Computed values

DFT (LDA) predicts that the W-Cu-Al compound WCuAl (space group P3112, trigonal) (remark: doubtful: it includes the strain energy of another functional's geometry) has a ΔHf of 0.2 eV per atom.
DFT-HSE06 gives SbInO3 (space group R3c, rhombohedral) (remark: doubtful) a ΔHf of -1.4 eV per atom.
DFT-PBEsol predicts that the Ca-Au-Ag-In compound Ca3Au2AgIn3 (space group P-62m, hexagonal) has a ΔHf of -0.6 eV per atom.
DFT-r2SCAN gives SrPdZnGe2 (strontium palladium zinc germanide) (space group I-4m2, tetragonal) a ΔHf of -0.6 eV per atom.
optB86b-vdW predicts that a sheet of MnSnSe4 (space group C2/m) (1 layer) (remark: doubtful: it includes the strain energy of another functional's geometry) has a ΔHf of -0.3 eV per atom.
TM gives Sr2CaCr3Ni3P6 (space group F222, orthorhombic) (remark: doubtful: it includes the strain energy of another functional's geometry) a ΔHf of -0.8 eV per atom.
DFT-r2SCAN predicts that Na3BaSr2AsSb2 (space group Amm2, orthorhombic) has a ΔHf of -1.0 eV per atom.
DFT-PBEsol predicts that CeRu2CP (space group Cmcm, orthorhombic) has a ΔHf of -0.7 eV per atom.
PBEsol+D3(BJ) predicts that MgSiO3 post-perovskite (space group Cmcm) (remark: doubtful: it includes the strain energy of another functional's geometry) has a ΔHf of -2.9 eV per atom. Experiment gives MgSiO3 (enstatite, Pbca) a formation enthalpy of -1546.8 kJ/mol (298 K).
OFR2 predicts that barium trisulfide (space group Aea2, orthorhombic) (remark: doubtful: it includes the strain energy of another functional's geometry) has a ΔHf of -1.2 eV per atom.
OFR2 gives Mg2Co2Si (magnesium cobalt silicide) (space group P4/mbm, tetragonal) (remark: doubtful: it includes the strain energy of another functional's geometry) a ΔHf of -0.2 eV per atom.
optB88-vdW gives Ga3Al5PAs7 (space group Pm) (remark: doubtful: it includes the strain energy of another functional's geometry) a ΔHf of -0.5 eV per atom.
SevenNet-l3i5 (machine-learned potential) predicts that the V-Cr-Mo-Mn compound VCrMoMn3 (space group I4/mmm, tetragonal) has a ΔHf of -0.2 eV per atom.
DFT-HSE06 predicts that Sr6S5Se (space group C2/m, monoclinic) has a ΔHf of -2.3 eV per atom.
DFT-r2SCAN predicts that lanthanum scandate (space group R-3c, rhombohedral) has a ΔHf of -3.9 eV per atom.
DFT-r2SCAN predicts that Ta2NbRu3GeSi2 (space group Amm2, orthorhombic) has a ΔHf of -0.6 eV per atom.